Sr₀.₅Pb₀.₅SnO₃/Ba₀.₅Sr₀.₅Zr₀.₇₅Sn₀.₂₅O₃ heterostructure, (001) orientation, at the in-plane lattice constant of SrHf₀.₇₅Ti₀.₂₅O₃ | a dielectric-dependent hybrid+SOC (remark: this method failed a lab check: barrier for electrons) | conduction band offset E_c(Ba₀.₅Sr₀.₅Zr₀.₇₅Sn₀.₂₅O₃) − E_c(Sr₀.₅Pb₀.₅SnO₃) 1.83 eV
a-ZrO₂ with an AlMo metal gate | r2SCAN meta-GGA (remark: a learned potential made the glass; this method failed a lab check: effective work function on HfO₂) | gate electrode EWF 3.77 eV
rhombohedral KTbS₂(101̄1)/tetragonal SnO₂(100) | r²SCAN+rVV10 | work of separation 0.763 J/m^2 | shortest film–substrate distance 2.32 angstrom | interface dipole Δ -1.90 eV
tetragonal AlInAs₂(100) [zincblende (110)]/cubic PbF₂(110) heterojunction | r²SCAN+rVV10 with HSE06 band edges | valence band offset E_v(AlInAs₂) − E_v(PbF₂) 3.33 eV | conduction band offset E_c(AlInAs₂) − E_c(PbF₂) -0.704 eV
MgAl₂Se₄/BiITe heterobilayer | r²SCAN+rVV10 | interlayer binding energy 11.1 meV/Å^2 | interlayer distance d 3.69 angstrom | interface dipole Δ -0.0737 eV
hexagonal Mo₂GaC(0001) contact on orthorhombic K₂PtS₂(011) | r²SCAN+rVV10 with HSE06 band edges (remark: this method failed a lab check: a barrier's change between two metals on one substrate) | E_c − E_F at the interface 0.296 eV | E_F − E_v at the interface 2.11 eV
GaAs/GaP on GaAs0.6P0.4(001) | HSE06+SOC | conduction band offset E_c(GaP) − E_c(GaAs) -0.000771 eV | valence band offset E_v(GaAs) − E_v(GaP) 0.457 eV | calculated band gap of GaAs 1.39 eV | calculated band gap of GaP 1.85 eV
hexagonal BaAgSb(101̄0)/cubic SrS(100) | r²SCAN+rVV10 | work of separation 0.502 J/m^2 | shortest film–substrate distance 2.52 angstrom | interface dipole Δ 0.611 eV
cubic LaZn(110)/hexagonal Ru(0001), lattice match 4 | r²SCAN+rVV10 | work of separation 3.50 J/m^2 | shortest film–substrate distance 2.53 angstrom | work function difference (LaZn minus Ru) -1.93 eV
4H-SiC/a-La₀.₅Sr₀.₅O₀.₇₆N₀.₃₃ interface | r²SCAN with hybrid band edges (remark: a learned potential made the glass; this method failed a lab check: barrier for electrons) | conduction band discontinuity (La₀.₅Sr₀.₅O₀.₇₆N₀.₃₃ relative to 4H-SiC) -0.683 eV
rhombohedral RbErS₂(101̄4)/hexagonal MoSe₂(0001) heterojunction | r²SCAN+rVV10 with HSE06 band edges (remark: 4f levels left out) | valence band offset E_v(RbErS₂) − E_v(MoSe₂) -0.0145 eV | conduction band offset E_c(RbErS₂) − E_c(MoSe₂) 1.75 eV
YZr₄N₄ in #12 | r2SCAN meta-GGA | ρ 6.72 g cm⁻³ | E_compound − E_competing phases 38 meV per atom | cohesive energy E_c 6.85 eV/atom | Fermi-level density of states 0.44 per eV per atom
CF on Cu2WS4 | r²SCAN+rVV10 with HSE06 band edges (remark: this method failed a lab check: barrier for holes) | valence band offset E_v(Cu₂WS₄) − E_v(CF) 2.65 eV
monoclinic SrNb₂O₆(011)/hexagonal ZnS(101̄0) [4H polytype] | r²SCAN+rVV10 | work of separation 0.794 J/m^2 | shortest film–substrate distance 1.96 angstrom | interface dipole Δ -2.03 eV
orthorhombic MoP₂(111)/high-temperature BaSiO₃(001) | r²SCAN+rVV10 | shortest film–substrate distance 2.22 angstrom | interface dipole Δ 2.18 eV
F-43m InP(110) on Fm-3m CaTe(100) | r²SCAN+rVV10 with HSE06 band edges | valence band offset E_v(InP) − E_v(CaTe) -0.135 eV | conduction band offset E_c(InP) − E_c(CaTe) -0.777 eV
3C-Ag(111)/orthorhombic FeSe₂(001), lattice match 3 | r²SCAN+rVV10 | shortest film–substrate distance 2.72 angstrom | interface dipole Δ -0.239 eV
cubic ZnSe(110)/tetragonal CsAgO(110) heterojunction | r²SCAN+rVV10 with HSE06 band edges | valence band offset E_v(ZnSe) − E_v(CsAgO) -0.975 eV | conduction band offset E_c(ZnSe) − E_c(CsAgO) -1.37 eV
In₃AsP₂ in #9 | r²SCAN+rVV10 | modulus of elasticity in shear 32 GPa | Young's modulus E 83 GPa
Cmcm LaRh(010) on F-43m ScAuSn(100) | r²SCAN+rVV10 | shortest film–substrate distance 2.74 angstrom | interface dipole Δ -1.24 eV
a-HfO₂ with a Pd₃Ta metal gate | r²SCAN with HSE06 band edges (remark: a learned potential made the glass; doubtful) | E_F − E_v at the interface 3.44 eV
MoZnAl₂ in #119 | r2SCAN meta-GGA | ρ 6.17 g cm⁻³ | E_compound − E_competing phases -16 meV per atom | cohesive energy E_c 3.87 eV/atom | Fermi-level density of states 0.06 per eV per atom
Mg₂InSbO₆ in #146 | r2SCAN meta-GGA | bulk modulus B_0 167 GPa
Cmcm HfGe2(010) on Cmc21 Bi2GeO5(100) | r²SCAN+rVV10 (remark: this method failed a lab check: work of separation) | work of separation 2.53 J/m^2